| Compound | Space group | Theory | Rigidity modulus [GPa] | Young's modulus of elasticity [GPa] | Lateral contraction ratio ν | ρ [g/cm^3] | K [GPa] | A_U | measured |
|---|---|---|---|---|---|---|---|---|---|
| AlIn2Mg3 | Cmmm, no. 65 | r2SCAN | 24.9 | 64.3 | 0.29 | 4.27 | 51.1 | 0.19 | - |
| In2Ag2GeS6 | Cc, no. 9 | r2SCAN | 17.3 | 44.8 | 0.30 | 4.54 | 36.6 | 0.32 | density = 4.6604 g/cm³ (monoclinic, calculated from X-ray cell, X-ray diffraction) |
| Ca5Al3 | I4/mcm | r2SCAN | 18.1 | 45.3 | 0.25 | 1.87 | 30.3 | 1.1 | - |
| Ca3BaSi10O6N12 | P1, no. 1 | r2SCAN | 68.3 | 177 | 0.30 | 3.45 | 143 | 2.8 | - |